{"formula": "H_i near the interfaces of the ZrO₂/SiO₂/Si(001) stack", "case": "0.7 Å into the amorphous SiO2 from interface 2, the first interface of SiO2 with ZrO2, bonded to 1 O at charge +1, bonded to 1 Zr at charge -1", "xc": "HISS", "remark": "one site in one model; shallow levels aren't counted; its depth differs with its charge", "ground-state charge state in the p-type limit (E_F at the Si VBM) [e]": 1, "equilibrium defect charge for the Fermi level at E_C of Si [e]": -1}
{"formula": "N incorporated in place of trivalent Si (bonded to three Si) near the interface of the SiO₂/Si(001) stack", "case": "0.8 Å into the Si from interface 2", "xc": "TASK", "remark": "one site in one model; shallow levels aren't counted", "ground-state charge state in the p-type limit (E_F at the Si VBM) [e]": 0.00, "equilibrium defect charge for the Fermi level at E_C of Si [e]": -1}